Calculated properties

When a neutral vacancy on the W sublattice in monoclinic zinc tungstate (W-rich) is calculated with r²SCAN, the E_form is 13.97 eV. We ran r2SCAN+rVV10 on a neutral vacancy on the Au sublattice in BaAu2S2 in I4_1/amd (Au-rich) and found that its defect formation energy without geometry optimisation is 1.58 eV.